Computed values

| Formula | Space group | Functional | Interband contribution to ε_2 at 3 eV | Interband contribution to ε_2 at 5 eV |
|---|---|---|---|---|
| Ba4Pd | I4/mmm | r2SCAN+rVV10 | 4.5 | 2.0 |